* the reaction Hf(NH3)Cl3* → Hf(NH2)Cl3* + H* on Hf/N-terminated HfN(100): harmonic transition-state theory on optB88-vdW//rev-vdW-DF2 (remark: the same calculation in rev-vdW-DF2 missed its lab check on barriers; the barrier may be too low, as DFT didn't follow the whole path) log10(k_f/s⁻¹) at 200 °C 10.8, log10(k_f/s⁻¹) at 300 °C 11.0, log10(k_f/s⁻¹) at 400 °C 11.2, log10 of the reverse reaction rate per site in s⁻¹ at unit coverages and 300 °C -4.8
* the reaction Ru(dmbd)(CO)3* → Ru(CO)3* + dmbd* on Al-terminated RuAl(100) precovered with 16.1 H per nm², 1.61 nm² cell, dmbd: 2,3-dimethylbutadiene: harmonic transition-state theory on rev-vdW-DF2 (remark: this method missed its lab check on clean surfaces' barriers; DFT didn't follow the whole path; may be too fast, as any rise to the separated fragments isn't counted) log10(k_f/s⁻¹) at 200 °C 9.6, log10(k_f/s⁻¹) at 300 °C 10.1, log10(k_f/s⁻¹) at 400 °C 10.5, common logarithm of the reaction probability per surface collision from the gas phase at 300 °C, layer blocking not included 0.0
* H-transfer step from adsorbed CH3CH2CHC to the Pt(111) surface, CH3CH2CHC* → CH3CHCHC* + H*: harmonic transition-state theory on r2SCAN+rVV10//rev-vdW-DF2 (remark: the same calculation in rev-vdW-DF2 missed its lab check on barriers) log10(k_f/s⁻¹) at 200 °C 5.1, log10(k_f/s⁻¹) at 300 °C 6.6, log10(k_f/s⁻¹) at 400 °C 7.6, log10 of the reverse reaction rate per site in s⁻¹ at unit coverages and 300 °C 5.3
* reaction Ni(cyclo[C(CHCH3)CHCHCHCH])(EtCp)* → Ni(EtCp)* + cyclo[C(CHCH3)CHCHCHCH]* on Al-terminated NiAl(100): harmonic transition-state theory on r2SCAN+rVV10//rev-vdW-DF2 (remark: the same calculation in rev-vdW-DF2 missed its lab check on barriers; a bond is so stretched that an adsorbate may be little more than its pieces) log10(k_f/s⁻¹) at 200 °C 4.1, log10(k_f/s⁻¹) at 300 °C 5.5, log10(k_f/s⁻¹) at 400 °C 6.4
* reaction Cu(P(CH3)3)(acac)* → Cu(P(CH3)3)* + acac* on Al-terminated θ-CuAl2(001) precovered with 8.2 O per nm², 1.83 nm² cell, acac: acetylacetonate: harmonic transition-state theory on rev-vdW-DF2 (remark: this method missed its lab check on clean surfaces' barriers; the surface itself rearranges; the layer rearranges into a lower form than its reference; it may split as it lands; the layer has a lower arrangement that the search missed; the saddle has no imaginary mode on a rigid slab; counts from the reactant's rearranged layer; the search may have missed a lower arrangement of the layer; the saddle is mainly another motion than the bond's breaking) log10(k_f/s⁻¹) at 200 °C 11.4, log10(k_f/s⁻¹) at 300 °C 11.6, log10(k_f/s⁻¹) at 400 °C 11.7
* Si-transfer step from adsorbed SiHSi to the Rh(100) surface, SiHSi* → SiH* + Si*: harmonic transition-state theory on rev-vdW-DF2 (remark: this method missed its lab check on barriers; an adsorbate has partly split) log10(k_f/s⁻¹) at 200 °C 2.1, log10(k_f/s⁻¹) at 300 °C 4.0, log10(k_f/s⁻¹) at 400 °C 5.3
* reaction Zr(CH3)2(Cp)* → Zr(CH3)(Cp)* + CH3* on Al-terminated D023-ZrAl3(110): harmonic transition-state theory on rev-vdW-DF2 (remark: this method missed its lab check on barriers) log10(k_f/s⁻¹) at 200 °C 10.1, log10(k_f/s⁻¹) at 300 °C 10.6, log10(k_f/s⁻¹) at 400 °C 10.9, log10 of the reverse reaction rate per site in s⁻¹ at unit coverages and 300 °C 6.6
* SiH4* → SiH3* + H* on the Si-terminated NbSi2(10-12) surface with 7.8 CH3O/nm² preadsorbed, lateral cell area: 1.53 nm²: harmonic transition-state theory on r2SCAN+rVV10//rev-vdW-DF2 (remark: the same calculation in rev-vdW-DF2 missed its lab check on clean surfaces' barriers; the surface itself rearranges; an adsorbed state may be short-lived; it may split as it lands; the layer rearranges into a higher form than its reference, and a lower one may exist; no saddle was found on the path) log10(k_f/s⁻¹) at 200 °C 4.1, log10(k_f/s⁻¹) at 300 °C 5.1, log10(k_f/s⁻¹) at 400 °C 5.8
* reaction Cu(Cp)* + H* → Cu* + CpH* on Al/Cu-terminated η2-CuAl(001) (axes b < c < a): harmonic transition-state theory on RPBE//rev-vdW-DF2 (remark: the saddle is only one stage's, and another may be higher; DFT didn't follow the whole path) lg(k_f/s⁻¹) at 200 °C, site-normalised, unit coverages -4.0, lg(k_f/s⁻¹) at 300 °C, site-normalised, unit coverages -1.4, lg(k_f/s⁻¹) at 400 °C, site-normalised, unit coverages 0.5, log10 of the reverse reaction rate per site in s⁻¹ at unit coverages and 300 °C 2.2
* hydrogen transfer from CH4* to the Sc/Si-terminated ScSi(010) surface (c < a < b axis convention) to give CH3* and H*: harmonic transition-state theory on rev-vdW-DF2 (remark: this method missed its lab check on barriers) log10(k_f/s⁻¹) at 200 °C 1.4, log10(k_f/s⁻¹) at 300 °C 3.3, log10(k_f/s⁻¹) at 400 °C 4.6, log10 of the reverse reaction rate per site in s⁻¹ at unit coverages and 300 °C 3.4, log₁₀ of the surface reaction probability per collision from the gas phase at 300 °C -8.2
* reaction Ti(N(CH3)2)2Cl2* → Ti(N(CH3)2)Cl2* + N(CH3)2* on Si-terminated C54-TiSi2(111) precovered with 17.6 Ti per nm², lateral cell area: 1.36 nm²: harmonic transition-state theory on RPBE//rev-vdW-DF2 (remark: the program warned about an electronic state; an adsorbed state may be short-lived; it may split as it lands; may be too fast, as any rise to the separated fragments isn't counted) log10(k_f/s⁻¹) at 200 °C 12.4, log10(k_f/s⁻¹) at 300 °C 12.6, log10(k_f/s⁻¹) at 400 °C 12.7
* the reaction ScCp2Cl* → ScCp2* + Cl* on Al/Sc-terminated Al3Sc(111) precovered with 10.3 Sc per nm², 2.03 nm² cell: harmonic transition-state theory on optB88-vdW//rev-vdW-DF2 (remark: the same calculation in rev-vdW-DF2 missed its lab check on clean surfaces' barriers; the program warned about an electronic state; an adsorbed state may be short-lived; it may split as it lands; may be too fast, as any rise to the separated fragments isn't counted) log10(k_f/s⁻¹) at 200 °C 11.4, log10(k_f/s⁻¹) at 300 °C 11.6, log10(k_f/s⁻¹) at 400 °C 11.8
* reaction AlH3(N(CH3)3)* → AlH2(N(CH3)3)* + H* on Al/Rh-terminated RhAl(110) precovered with 5.9 Cl per nm², lateral cell area: 1.01 nm²: harmonic transition-state theory on optB88-vdW//rev-vdW-DF2 (remark: the same calculation in rev-vdW-DF2 missed its lab check on clean surfaces' barriers; the layer rearranges into a higher form than its reference, and a lower one may exist; may be too fast, as any rise to the separated fragments isn't counted) log10(k_f/s⁻¹) at 200 °C 11.7, log10(k_f/s⁻¹) at 300 °C 12.0, log10(k_f/s⁻¹) at 400 °C 12.2, common logarithm of the reaction probability per surface collision from the gas phase at 300 °C, layer blocking not included 0.0
* dissociation of adsorbed SiH3CH3 into adsorbed SiH2CH3 and H on Br-covered, Si-terminated tetragonal WSi2(112) (6.4 Br nm⁻²), lateral cell area: 1.24 nm²: harmonic transition-state theory on optB88-vdW//rev-vdW-DF2 (remark: the same calculation in rev-vdW-DF2 missed its lab check on clean surfaces' barriers; the surface itself rearranges; the layer has a lower arrangement that the search missed) log10(k_f/s⁻¹) at 200 °C -0.9, log10(k_f/s⁻¹) at 300 °C 0.9, log10(k_f/s⁻¹) at 400 °C 2.2
* reaction Co(CO)(NO)* → Co(NO)* + CO* on the Al/Co termination of CoAl(110) precovered by O at 11.0 per nm², lateral cell area: 0.91 nm²: harmonic transition-state theory on RPBE//rev-vdW-DF2 (remark: the surface itself rearranges; the program warned about an electronic state) log10(k_f/s⁻¹) at 200 °C 10.0, log10(k_f/s⁻¹) at 300 °C 10.6, log10(k_f/s⁻¹) at 400 °C 11.1
* the reaction CH3CH2OH* → CH3CH2O* + H* on Mo(110) precovered with 2.9 (CH3)3CN per nm², 1.75 nm² cell: harmonic transition-state theory on optB88-vdW//rev-vdW-DF2 (remark: the same calculation in rev-vdW-DF2 missed its lab check on clean surfaces' barriers) log10(k_f/s⁻¹) at 200 °C 9.3, log10(k_f/s⁻¹) at 300 °C 9.8, log10(k_f/s⁻¹) at 400 °C 10.1, log10 of the reverse reaction rate per site in s⁻¹ at unit coverages and 300 °C -3.3
* reaction Ti(CH3CH(CH2)CH3)CpCl2* → Ti(CH3C(CH2)CH3)CpCl2* + H* on Al-terminated Al3Ti(110): harmonic transition-state theory on optB88-vdW//rev-vdW-DF2 (remark: the same calculation in rev-vdW-DF2 missed its lab check on barriers; an adsorbate's ring lies on the surface, and has nearly left its metal; the barrier may be too low, as DFT didn't follow the whole path) log10(k_f/s⁻¹) at 200 °C 6.4, log10(k_f/s⁻¹) at 300 °C 7.5, log10(k_f/s⁻¹) at 400 °C 8.3
* the reaction Ru(EtCp)(dmpd)* → Ru(EtCp)* + dmpd* on Ru(0001) precovered with 7.5 CO per nm², 1.59 nm² cell, dmpd: 2,4-dimethylpentadienyl: harmonic transition-state theory on RPBE//rev-vdW-DF2 (remark: the barrier may be too high, as the path starts above the reactants' lowest state; DFT didn't follow the whole path; may be too fast, as any rise to the separated fragments isn't counted; the reactant is unbound in this method, so this means little) log10(k_f/s⁻¹) at 200 °C -7.4, log10(k_f/s⁻¹) at 300 °C -4.0, log10(k_f/s⁻¹) at 400 °C -1.5
* elementary step CH3CH2OH* → CH2CH2OH* + H* on CO-covered Ir(111) with 7.8 preadsorbed CO per nm², lateral cell area: 1.03 nm²: harmonic transition-state theory on r2SCAN+rVV10//rev-vdW-DF2 (remark: the same calculation in rev-vdW-DF2 missed its lab check on clean surfaces' barriers; the layer rearranges into a higher form than its reference, and a lower one may exist; the barrier may be too high, as the path starts above the reactants' lowest state) log10(k_f/s⁻¹) at 200 °C 1.3, log10(k_f/s⁻¹) at 300 °C 3.2, log10(k_f/s⁻¹) at 400 °C 4.5, log10 of the reverse reaction rate per site in s⁻¹ at unit coverages and 300 °C 5.8
* dissociation of adsorbed SiH3CH3 into adsorbed CH3 and SiH3 on the Si-terminated NiSi2(111) surface precovered with 15.6 silicon atoms per nm², lateral cell area: 1.15 nm²: harmonic transition-state theory on rev-vdW-DF2 (remark: this method missed its lab check on clean surfaces' barriers) log10(k_f/s⁻¹) at 200 °C -6.9, log10(k_f/s⁻¹) at 300 °C -3.7, log10(k_f/s⁻¹) at 400 °C -1.5, log₁₀ of the surface reaction probability per collision from the gas phase at 300 °C -16.4
* reaction Zr(CH3)2Cp2* → Zr(CH2)(CH3)Cp2* + H* on Si-terminated ZrSi2(021) (axes c < a < b): harmonic transition-state theory on rev-vdW-DF2 (remark: this method missed its lab check on barriers) log10(k_f/s⁻¹) at 200 °C 7.2, log10(k_f/s⁻¹) at 300 °C 8.1, log10(k_f/s⁻¹) at 400 °C 8.7, log10 of the reverse reaction rate per site in s⁻¹ at unit coverages and 300 °C -0.8, log₁₀ of the surface reaction probability per collision from the gas phase at 300 °C -0.4
* reaction AlH(dmap)* → Al(dmap)* + H* on Al-terminated Ni2Al3(10-11), dmap: 1-dimethylamino-2-propoxide: harmonic transition-state theory on optB88-vdW//rev-vdW-DF2 (remark: the same calculation in rev-vdW-DF2 missed its lab check on barriers) log10(k_f/s⁻¹) at 200 °C 8.4, log10(k_f/s⁻¹) at 300 °C 9.2, log10(k_f/s⁻¹) at 400 °C 9.8, log10 of the reverse reaction rate per site in s⁻¹ at unit coverages and 300 °C 8.5
* the reaction Al(CH3)Cl* → AlCl* + CH3* on Al-terminated Al3Ta(110) precovered with 9.3 C per nm², 1.4 nm² cell: harmonic transition-state theory on RPBE//rev-vdW-DF2 (remark: the surface itself rearranges; the layer rearranges into a higher form than its reference, and a lower one may exist; an adsorbed state may be short-lived; the layer has a lower arrangement that the search missed; the search may have missed a lower arrangement of the layer; may include a further rebuilding of the surface; only an estimate, as no saddle converged; may be too fast, as any rise to the separated fragments isn't counted) log10(k_f/s⁻¹) at 200 °C 10.1, log10(k_f/s⁻¹) at 300 °C 10.5, log10(k_f/s⁻¹) at 400 °C 10.8
* bond cleavage in adsorbed Si3H8 yielding SiH3SiHSiH3* + H* on the Mo/Si termination of tetragonal MoSi2(110): harmonic transition-state theory on RPBE//rev-vdW-DF2 (remark: an adsorbate has partly split; it probably has a faster way to split) log10(k_f/s⁻¹) at 200 °C 9.8, log10(k_f/s⁻¹) at 300 °C 10.3, log10(k_f/s⁻¹) at 400 °C 10.7, log10 of the reverse reaction rate per site in s⁻¹ at unit coverages and 300 °C 9.0